Simulation summary

Task: estimate the r2SCAN+rVV10 result for ZrCp(NMe2)3 adsorbed on Si(100)-(2×1), with one H on each dimer atom (coverage 0.85 per nm², intact) (remark: not checked against measurements).
Answer: E$_{ad}$ (negative values indicate attraction to the surface) -0.68 eV

Task: estimate the transition-state theory on HSE06-D3(BJ)//r2SCAN+rVV10 result for the reaction [C7H17NO2Si]H* + MoCl5 → [C7H17NO2Si]MoCl4* + HCl at a full inhibitor layer of (3-aminopropyl)triethoxysilane (bound by APTES + H* → SiC7H18NO2* + C2H6O; 1.4 per nm²), less one molecule per cell, on amorphous SiO$_{2}$ with 4.1 OH per 100 Å² of surface (1.45 nm² supercell, gas pressure 10 Pa) (remark: not checked against measurements; an unconfirmed saddle; one patch of a glass that a learned potential made; the separated products may be too high; the slab has a lower form; with estimated vibrations).
Answer: lg(r$_{net}$ / s⁻¹) per site, competing pathways excluded, T = 250 °C -1.9, lg(r$_{net}$ / s⁻¹) per site, competing pathways excluded, T = 400 °C -1.0 and lg(r$_{net}$ / s⁻¹) per site, competing pathways excluded, T = 550 °C -1.0

Task: estimate the vdW-DF2 result for trifluoroacetylacetone (enol) adsorbed on bare cubic TaN(100), distorted (intact molecule, surface coverage 0.65 nm^-2) (remark: the same calculation in r2SCAN+rVV10 missed its lab check; the thin slab distorts; the surface is metastable, as it has a lower form).
Answer: E$_{ad}$ (negative values indicate attraction to the surface) -3.03 eV

Task: estimate the B3LYP-D4/C-PCM result for the first intermediate in the aqueous cleavage of the Si-O bond of Si(NH2)2(OH)-OSiH3 (a cluster model of silicon oxynitride) by H3PO4 (3 further explicit waters, etchant at 1 mol/L, associative path; at this point: adduct).
Answer: distance between the central Si and the leaving O 1.660 Å

Task: estimate the DFT (LDA) result for Be-doped rutile TiO$_{2}$ with 1 Be replacing Ti and 1 O vacancy per 16 formula units (most stable of the configurations tested, unstressed P1 structure, axes as in ideal rutile with a ≤ b) (remark: not checked against measurements; the rutile cell is partly reconstructed; the rutile cell can't hold a distortion that may lower it; the cell is polar, so this may be a frozen ferroelectric's response; undoped rutile TiO2 comes out much too soft; includes local shifts around the defects).
Answer: polarization estimated from nominal ionic charges 11.7 μC/cm2

Task: estimate the B3LYP-D4/C-PCM with no outer waters result for [MoF$_{4}$(H$_{2}$O)$_{2}$] in water (spin-1 octahedral complex) (remark: a structure keeps a stray imaginary mode).
Answer: distance from the most positive H to its bonded O atom 0.974 Å, zero-point vibrational energy 152.8 kJ/mol and coordination number of Mo 6

Task: estimate the r2SCAN+rVV10 on rescaled r2SCAN geometries result for N trapped at a vacancy of Pd in Pd2Si (space group P-62m) (the lowest of the inequivalent Pd sites, N next to 2 Si, including the vacancy's formation, N taken from N2 gas, removed Pd referred to the pure element) (remark: not checked against measurements).
Answer: solution energy without ZPE correction 2.97 eV and impurity solution energy after r2SCAN zero-point correction 2.97 eV

Task: estimate the DFT-PBEsol result for Ti on Ag's site in Ag (space group Fm-3m) (remark: this method missed its lab check).
Answer: relaxation volume ΔV$_{rel}$ -0.1 Å3, slope of the defect formation energy versus biaxial strain in the (111) plane (tensile positive) 1 meV/% and slope of defect formation energy vs. axial tensile strain, uniaxial stress in the [100] direction 0 meV/%

Task: estimate the r2SCAN+rVV10 on rescaled rev-vdW-DF2 geometries result for the Si-terminated tetragonal WSi$_{2}$(112) surface with one Si atom at 2.5 Å depth replaced by Mo (remark: the same calculation in rev-vdW-DF2 missed its lab check on pure metals).
Answer: Mo_Si defect formation energy with chemical potentials from solid Mo and solid Si 1.93 eV and segregation energy E$_{seg}$ with respect to the same type of site at a depth of 4.4 Å (negative if this site is favoured) -0.33 eV

Task: estimate the rev-vdW-DF2 with spin-orbit coupling result for a 4-layer stack of BN in Ab Ca Ab Ba stacking (stacking listed bottom to top, anions in uppercase) (remark: not checked against measurements).
Answer: layer-projected weight of the conduction band minimum (CBM) on layer 1 from the bottom 5 %, layer-projected weight of the conduction band minimum (CBM) on layer 2 from the bottom 20 %, layer-projected weight of the conduction band minimum (CBM) on layer 3 from the bottom 46 % and layer-projected weight of the conduction band minimum (CBM) on layer 4 from the bottom 29 %

Q: What does optB88-vdW//rev-vdW-DF2 give for H–Si bond scission of SiH* to H* + Si* over W(110) (remark: not checked against measurements)?
A: The energy change of the surface reaction, each species adsorbed on its own is -0.30 eV.

Q: What does r2SCAN+rVV10 give for planar-constrained hexagonal h-ZnO with 33.3% of the cations replaced by Sr (fully relaxed, single Zn$_{32}$Sr$_{16}$O$_{48}$ SQS) (remark: not checked against measurements)?
A: The E − E$_{wz}$ is 120.2 meV per formula unit.

Q: What does HSE06 (relaxed in HSE06) give for interstitial H$_{2}$ in a-InGaZnO with In:Ga:Zn = 3:1:1 (vs. gas-phase H$_{2}$, Fermi level set to the CB edge) (remark: a learned potential made the glass; not checked against measurements)?
A: The standard deviation of the formation energy of intact H$_{2}$ over void-adjacent sites in charge state 0 is 0.10 eV.

Q: What does LAK on r2SCAN geometries give for a Zn atom (bonded to 5 O; to 4 O without the defect; 3.60 Å from the defect) at an O vacancy holding one H (charge -1; as H on metal; the missing O was bonded to 4 Zn; nearest metals Zn at 1.8 Å, Zn at 1.9 Å, Zn at 2.2 Å, Zn at 2.8 Å and Zn at 3.4 Å) in amorphous In-Zn oxide (In:Zn = 1:5) (remark: such values missed their lab check; a learned potential made the glass; it may ionize in a larger cell; metals trap two of the electrons, and in HSE06 such forms are almost never as stable as charge +1)?
A: The ⁶⁷Zn quadrupolar coupling constant C_Q is 21.1 MHz.

Task: estimate the r2SCAN ΔSCF on r2SCAN+rVV10 geometries result for a C atom (bonded to 3 H and N) of gaseous ethylmethylamine (HNEtMe) (gas phase, single molecule).
Answer: binding energy E$_{b}$ of the carbon 1s level with respect to the vacuum level on a scale anchored to one measured peak 291.31 eV, shift in C 1s core ionisation energy relative to carbon attached to 4 H in CH$_{4}$ gas 0.47 eV, initial-state term of ΔE$_{B}$(C 1s) relative to C attached to 4 H in CH$_{4}$ gas 0.91 eV and final-state contribution to the C 1s core-level shift relative to C bonded to 4 H in gas-phase CH$_{4}$ -0.44 eV

Q: What does r2SCAN+rVV10 give for 1-hexene adsorbed on clean (111) facet of Cu (surface cell area 0.88 nm²)?
A: The adsorption-induced change in cell dipole moment, positive with the positive end outward is 0.51 e Å, the adsorption-induced work function change is -1.05 eV, the zero-point energy correction to the adsorption energy is -0.02 eV and the molar entropy of adsorption (harmonic) at 250 °C and 1 bar is -178 J/(mol K).

Q: What does DFT-HSE06 give for a vacancy on the O sublattice in MgO (space group Fm$\bar{3}$m, no. 225) (charge-state-specific ground-state geometry) (remark: not checked against measurements)?
A: The trace of the relaxation volume tensor for q = +1, E$_{F}$ at the VBM is 2.6 Å3 and the relaxation volume for q = +1, E$_{F}$ at the CBM is 12.9 Å3.

Task: estimate the optB88-vdW//rev-vdW-DF2 result for scission of surface-bound COOH into surface-bound CO and OH on the Co/Si termination of CoSi(100) (remark: not checked against measurements).
Answer: energy change of the surface reaction, each species adsorbed on its own -1.21 eV

Task: estimate the rev-vdW-DF2 result for an adlayer of CHC on Ru(10-15) (1.35 nm² cell).
Answer: integral formation energy per adsorbate at 8.9 nm⁻², CH$_{4}$(g)/H$_{2}$(g) references 2.14 eV

Q: What does ωB97M-V/C-PCM//B3LYP-D4 give for H$_{3}$PO$_{4}$-mediated Ge–O bond scission in the SiGe model cluster GeH$_{2}$(SiH$_{3}$)-OH in water (3 extra explicit H2O, [etchant] = 1 M, associative pathway) (remark: this method missed its lab check)?
A: The Gibbs free energy barrier at 25 °C (largest rise from the reactants or any preceding minimum) is 50.8 kJ/mol and the per-bond log10 TST rate (rate in s⁻¹) for 1 M etchant at T = 25 °C is 3.9.

Q: What does CCSD(T)//PBE0-D3(BJ) give for the gas-phase reaction As(NHMe)3 → As(NHMe)2 + NHMe (remark: not checked against measurements)?
A: The bond dissociation enthalpy at 298 K is 273.9 kJ/mol.

Task: estimate the optB86b-vdW on r2SCAN geometries result for vacancy-mediated migration of Si in W$_{2}$C (space group P$\bar{3}$1m, no. 162) (substitutional on the W site, paired with a W vacancy, chemical potentials limited by the elemental phases or spontaneous vacancy formation, competing compounds neglected) (remark: the same calculation in r2SCAN missed its lab check; diffusion in real samples may be far faster).
Answer: activation energy of diffusion with equilibrium vacancies, W-rich 3.48 eV and activation energy of diffusion with equilibrium vacancies, C-rich 3.41 eV

Task: estimate the ωB97M-V//ωB97X-D3(BJ) result for the gas-phase protolysis SiH2Cl2 + HCOOH → SiHCl2OCHO + H2 (remark: this method missed its lab check on activation energies).
Answer: enthalpy of activation at 298 K (singlet pathway, from separated reactants) 89.6 kJ/mol

Q: What does HSE06 on r2SCAN geometries give for a Zn atom (bonded to 3 O; 3.10 Å from the defect) at interstitial H (charge -1; as a hydroxyl; nearest metals Ga at 2.5 Å, In at 2.8 Å, Zn at 3.1 Å, Ga at 3.2 Å and Zn at 5.4 Å) in a-InGaZnO$_{4}$ (low density, 5.24 g/cc) (remark: such values missed their lab check; a learned potential made the glass; it may ionize in a larger cell; metals trap two of the electrons, and in HSE06 such forms are almost never as stable as charge +1; includes a lasting rearrangement of the glass)?
A: The ⁶⁷Zn quadrupolar coupling constant C_Q is 58.8 MHz.

Task: estimate the ωB97M-V//ωB97X-D3(BJ) result for the reaction TiO(OH)$_{2}$⁺(g) → TiO(OH)(g) + OH⁺(g) (remark: not checked against measurements).
Answer: energy of dissociation at 0 K 7.96 eV

Q: What does ωB97M-V//r2SCAN+rVV10 give for the reaction C3H7O* + H2 → iPrOH + H* at a full inhibitor layer of isopropanol (bound by iPrOH + OH* → C3H7O* + H2O; 3.6 per nm²) on amorphous Al$_{2}$O$_{3}$ with 7.2 OH per 100 Å² of surface (surface cell area 1.11 nm²) (remark: r2SCAN+rVV10 missed its lab check on layers' densities and losses; one patch of a glass that a learned potential made; the slab has a lower form)?
A: The E$_{a}$ from the adsorbed state is 1.84 eV, the transition-state energy referenced to the reactants at infinite separation is 1.68 eV, the ΔE$_{rxn}$ (separated reactants → adsorbed products) is 1.53 eV, the net reaction energy with reactants and products at infinite separation is 2.47 eV and the gaseous product desorption energy is 0.93 eV.

Task: estimate the r2SCAN on PBEsol geometries result for randomly placed interstitial O atoms in Ni2Si (space group Pnma) (6.2 per 100 lattice sites).
Answer: electronic density of states at the Fermi energy, N(E$_{F}$) 0.38 states/(eV atom)

Task: estimate the ωB97X-D3(BJ) result for gaseous AlMe(nPr) (name: methyl(propyl)aluminium).
Answer: Hirshfeld charge q(Al) 0.34 e, methyl ligand Hirshfeld charge q(Me) -0.19 e, Hirshfeld charge on the propyl ligand -0.15 e, Hirshfeld spin population ρ$_{spin}$(Al) 0.78, Hirshfeld spin population ρ$_{s}$(CH₃) 0.10 and Hirshfeld spin population on the propyl ligand 0.12

Q: What does HSE06-D3//r2SCAN+rVV10 give for EtOH adsorbed on GaN(0001), with OH on three in four of the top Ga atoms and H2O on the rest (coverage 0.95 per nm², intact) (remark: not checked against measurements; the slab has an unscreened polarization field; the surface is metastable, as it has a lower form)?
A: The E$_{ad}$ (negative values indicate attraction to the surface) is -0.77 eV.

Q: What does r2SCAN+rVV10//rev-vdW-DF2 give for the reaction H2* + O* → OH* + H* on Ru/Si-terminated CsCl-type RuSi(110) (remark: the same calculation in rev-vdW-DF2 missed its lab check)?
A: The activation energy E$_{a}$ (reference: reactants adsorbed separately) is 0.88 eV.

Task: estimate the rev-vdW-DF2 result for the reaction CH3CH2CH2C* → CH3CH2CHC* + H* on Si-terminated ZrSi2(021) (axes c < a < b) (remark: this method missed its lab check).
Answer: intrinsic activation energy of the surface step, from the adsorbed reactant 0.74 eV

Task: estimate the transition-state theory with Eckart tunneling on ωB97M-V//ωB97X-D3(BJ) result for the protonolysis reaction Ir(CH$_{2}$CHCH$_{2}$)(CO)$_{3}$(g) + HCOOH(g) → Ir(HCOO)(CO)$_{3}$(g) + CH$_{3}$CHCH$_{2}$(g) (remark: this method missed its lab check on rates).
Answer: log10(k$_{∞}$/cm³ molecule⁻¹ s⁻¹) at 100 °C -29.2, log10(k$_{∞}$/cm³ molecule⁻¹ s⁻¹) at 200 °C -26.1, log10(k$_{∞}$/cm³ molecule⁻¹ s⁻¹) at 300 °C -24.1 and log10(k$_{∞}$/cm³ molecule⁻¹ s⁻¹) at 400 °C -22.6